Q: What does r2SCAN give for a (110)-oriented Hf<sub>3</sub>Zr<sub>2</sub>C<sub>2</sub>N<sub>3</sub> surface in I4mm, tetragonal (4.6 Å thick film)?
A: The mean nearest-neighbour distance is 2.210 angstrom, the film thickness measured between the outermost atomic centers is 2.382 angstrom and the shortest interatomic contact is 2.124 angstrom.

Q: What does r2SCAN+D3(BJ) give for a two-dimensional crystal of V<sub>2</sub>Se in P4/nmm, tetragonal (1-layer-thick film)?
A: The mean nearest-neighbour distance is 2.540 angstrom, the vertical distance between the top and bottom atoms is 6.624 angstrom and the lattice constant a is 3.129 angstrom.

Task: estimate the r2SCAN result for a (100)-oriented YGa<sub>4</sub> surface in Imma, orthorhombic (4.4 Å thick film).
Answer: mean nearest-neighbour distance 2.683 angstrom, film thickness measured between the outermost atomic centers 2.459 angstrom and shortest interatomic contact 2.489 angstrom

Q: What does r2SCAN give for a (100)-oriented Zr<sub>2</sub>WSi<sub>2</sub> surface in P4/mbm, tetragonal (13.3 Å thick film)?
A: The mean nearest-neighbour distance is 2.573 angstrom, the film thickness measured between the outermost atomic centers is 12.13 angstrom and the shortest interatomic contact is 2.426 angstrom.

Task: estimate the PBEsol result for a (101)-oriented CeRuAsO surface in P4/nmm, tetragonal (10.8 Å thick film).
Answer: mean nearest-neighbour distance 2.309 angstrom, film thickness measured between the outermost atomic centers 9.460 angstrom and shortest interatomic contact 2.149 angstrom

Q: What does PBEsol give for a (10-10)-oriented slab of Zr<sub>2</sub>NiZn<sub>3</sub> (slab thickness of about 9 Å, indexed in the ordered cell, Zn atoms nearest the surface replaced with Ag)?
A: The mean nearest-neighbour distance is 2.641 angstrom, the vertical distance between the top and bottom atoms is 7.740 angstrom and the distance from a substituent to the closest unsubstituted atom of the slab is 2.682 angstrom.

Task: estimate the PBEsol result for a (001)-oriented slab of Y<sub>5</sub>Ir<sub>2</sub> (t ≈ 7 Å, outermost Ir atoms replaced with Ru).
Answer: mean nearest-neighbour distance 2.682 angstrom, vertical distance between the top and bottom atoms 5.775 angstrom and distance from a substituent to the closest unsubstituted atom of the slab 2.570 angstrom

Task: estimate the r2SCAN result for the (010) surface of Ti2Mo3Si3 in Ibam (9.7 Å film).
Answer: mean nearest-neighbour distance 2.506 angstrom, film thickness measured between the outermost atomic centers 8.599 angstrom and shortest interatomic contact 2.424 angstrom

Q: What does HSE06 give for a (110)-oriented Lu<sub>2</sub>ZrO<sub>5</sub> surface in Cmcm, orthorhombic (7.6 Å thick film)?
A: The mean nearest-neighbour distance is 2.062 angstrom, the film thickness measured between the outermost atomic centers is 5.952 angstrom and the shortest interatomic contact is 2.015 angstrom.

Task: estimate the r2SCAN result for the (100) surface of ThPt2B2C in I4/mmm (3.8 Å film).
Answer: mean nearest-neighbour distance 1.876 angstrom, film thickness measured between the outermost atomic centers 2.183 angstrom and shortest interatomic contact 1.520 angstrom

Q: What does HSE06 give for a (010)-oriented fergusonite LuNbO<sub>4</sub> surface in C2/c, monoclinic (5.4 Å thick film)?
A: The mean nearest-neighbour distance is 1.893 angstrom, the film thickness measured between the outermost atomic centers is 4.612 angstrom and the shortest interatomic contact is 1.831 angstrom.

Q: What does r2SCAN give for a (110)-oriented Sc<sub>2</sub>Ag<sub>3</sub> surface in I4/mmm, tetragonal (7.4 Å thick film)?
A: The mean nearest-neighbour distance is 2.853 angstrom, the film thickness measured between the outermost atomic centers is 4.922 angstrom and the shortest interatomic contact is 2.823 angstrom.

Q: What does r2SCAN give for a (10-10)-oriented CaCu<sub>2</sub>Si surface in R-3m, rhombohedral (3.5 Å thick film)?
A: The mean nearest-neighbour distance is 2.411 angstrom, the film thickness measured between the outermost atomic centers is 3.910 angstrom and the shortest interatomic contact is 2.184 angstrom.

Task: estimate the r2SCAN result for a (101)-oriented Mg<sub>5</sub>Au<sub>3</sub> surface in I4/mcm, tetragonal (11.9 Å thick film).
Answer: mean nearest-neighbour distance 2.722 angstrom, film thickness measured between the outermost atomic centers 11.08 angstrom and shortest interatomic contact 2.611 angstrom

Q: What does r2SCAN give for a (11-20)-oriented LaRh<sub>2</sub>CoGa<sub>4</sub> surface in R-3m, rhombohedral (4.2 Å thick film)?
A: The mean nearest-neighbour distance is 2.416 angstrom, the film thickness measured between the outermost atomic centers is 3.285 angstrom and the shortest interatomic contact is 2.356 angstrom.

Q: What does PBEsol give for a (11-20)-oriented slab of CaPtAl<sub>2</sub> (slab thickness of about 9 Å, indexed in the ordered cell, Al atoms nearest the surface replaced with In)?
A: The mean nearest-neighbour distance is 2.637 angstrom, the vertical distance between the top and bottom atoms is 7.013 angstrom and the distance from a substituent to the closest unsubstituted atom of the slab is 2.686 angstrom.

Q: What does HSE06 give for a (110)-oriented Ga<sub>3</sub>PAs<sub>2</sub> surface in C222<sub>1</sub>, orthorhombic (15.9 Å thick film)?
A: The mean nearest-neighbour distance is 2.423 angstrom, the film thickness measured between the outermost atomic centers is 14.93 angstrom and the shortest interatomic contact is 2.344 angstrom.

Task: estimate the r2SCAN result for a (110)-oriented MnRuCoGa surface in F-43m, cubic (6.1 Å thick film).
Answer: mean nearest-neighbour distance 2.474 angstrom, film thickness measured between the outermost atomic centers 4.380 angstrom and shortest interatomic contact 2.416 angstrom

Task: estimate the PBEsol result for a (111)-oriented slab of DyAl<sub>3</sub> (t ≈ 7 Å, outermost Dy atoms replaced with La).
Answer: mean nearest-neighbour distance 2.837 angstrom, vertical distance between the top and bottom atoms 5.595 angstrom and distance from a substituent to the closest unsubstituted atom of the slab 3.016 angstrom

Task: estimate the PBEsol result for a (100)-oriented V<sub>2</sub>Co<sub>2</sub>Au surface in P4/mbm, tetragonal (10.2 Å thick film).
Answer: mean nearest-neighbour distance 2.411 angstrom, film thickness measured between the outermost atomic centers 8.684 angstrom and shortest interatomic contact 2.296 angstrom

Q: What does HSE06 give for a (010)-oriented CaLa<sub>2</sub>ZrO<sub>6</sub> surface in P2<sub>1</sub>/c, monoclinic (6.0 Å thick film)?
A: The mean nearest-neighbour distance is 2.121 angstrom, the film thickness measured between the outermost atomic centers is 5.134 angstrom and the shortest interatomic contact is 1.954 angstrom.

Q: What does r2SCAN give for a (110)-oriented Rh<sub>3</sub>PtAl<sub>4</sub> surface in P4/mmm, tetragonal (4.1 Å thick film)?
A: The mean nearest-neighbour distance is 2.556 angstrom, the film thickness measured between the outermost atomic centers is 2.122 angstrom and the shortest interatomic contact is 2.545 angstrom.

Task: estimate the HSE06 result for the (010) surface of BiVO4 in Pbcn (17.8 Å film).
Answer: mean nearest-neighbour distance 1.797 angstrom, film thickness measured between the outermost atomic centers 16.63 angstrom and shortest interatomic contact 1.630 angstrom

Task: estimate the r2SCAN result for the (110) surface of CaYAuAg in F-43m (5.0 Å film).
Answer: mean nearest-neighbour distance 2.899 angstrom, film thickness measured between the outermost atomic centers 3.249 angstrom and shortest interatomic contact 2.837 angstrom

Task: estimate the HSE06 result for a (001)-oriented SrTiF<sub>6</sub> surface in Fm-3m, cubic (12.8 Å thick film).
Answer: mean nearest-neighbour distance 1.924 angstrom, film thickness measured between the outermost atomic centers 12.26 angstrom and shortest interatomic contact 1.776 angstrom

Q: What does r2SCAN give for a (101)-oriented HfTa<sub>5</sub>Mo<sub>4</sub> surface in P4/mmm, tetragonal (12.6 Å thick film)?
A: The mean nearest-neighbour distance is 2.702 angstrom, the film thickness measured between the outermost atomic centers is 11.78 angstrom and the shortest interatomic contact is 2.526 angstrom.

Task: estimate the r2SCAN result for the (100) surface of SrZn2AlSi in I4mm (6.4 Å film).
Answer: mean nearest-neighbour distance 2.657 angstrom, film thickness measured between the outermost atomic centers 4.624 angstrom and shortest interatomic contact 2.432 angstrom

Task: estimate the r2SCAN result for a (11-20)-oriented BaSrAg<sub>2</sub>Zn<sub>2</sub> surface in P-3m1, trigonal (4.6 Å thick film).
Answer: mean nearest-neighbour distance 2.869 angstrom, film thickness measured between the outermost atomic centers 2.515 angstrom and shortest interatomic contact 2.638 angstrom

Task: estimate the r2SCAN result for a (11-20)-oriented Hg<sub>3</sub>S<sub>2</sub>Se surface in P3m1, trigonal (6.3 Å thick film).
Answer: mean nearest-neighbour distance 2.528 angstrom, film thickness measured between the outermost atomic centers 4.767 angstrom and shortest interatomic contact 2.476 angstrom

Q: What does PBEsol give for a (10-10)-oriented La<sub>6</sub>AuAg<sub>2</sub> surface in P-3m1, trigonal (9.4 Å thick film)?
A: The mean nearest-neighbour distance is 3.095 angstrom, the film thickness measured between the outermost atomic centers is 8.409 angstrom and the shortest interatomic contact is 3.014 angstrom.

Q: What does PBEsol give for a (10-10)-oriented slab of Rh<sub>2</sub>In<sub>2</sub>Sn (slab thickness of about 8 Å, indexed in the ordered cell, In atoms nearest the surface replaced with Pb)?
A: The mean nearest-neighbour distance is 2.658 angstrom, the vertical distance between the top and bottom atoms is 6.668 angstrom and the distance from a substituent to the closest unsubstituted atom of the slab is 2.692 angstrom.

Q: What does r2SCAN+D3(BJ) give for a two-dimensional crystal of HfZrSe<sub>2</sub>Te<sub>2</sub> in Pm, monoclinic (1-layer-thick film)?
A: The mean nearest-neighbour distance is 2.743 angstrom, the vertical distance between the top and bottom atoms is 3.308 angstrom, the lattice constant a is 3.889 angstrom and the unit-cell parameter b is 6.729 angstrom.